ωB97M-V without VV10//ωB97X-D3(BJ) predicts that gaseous GeF(dmamp) (name: (1-dimethylamino-2-methyl-2-propoxo)fluorogermanium) has a permanent electric dipole moment of 4.86 D.
DFT (r2SCAN) gives rocksalt-structured Zn₀.₆₇Mg₀.₃₃O with substitutional Y (8.33% of cation sites) and charge-compensating cation vacancies (4.17% of cation sites) (no applied stress, one SQS realization with cell contents Zn₂₆Mg₁₆Y₄O₄₈) (remark: not checked against measurements) an a-axis lattice constant of 4.308 Å.
DD-RSH-CAM predicts that a boron atom occupying an oxygen lattice site in MgO has a PL FWHM (300 K, electron capture, initial charge +4) of 0.86 eV.
ωB97M-V//ωB97X-D3(BJ) gives the gas-phase dissociation NiF(dmamp) → Ni(dmamp) + F (dmamp: 1-dimethylamino-2-methyl-2-propoxo) (remark: not checked against measurements) a BDE(0 K) of 5.29 eV.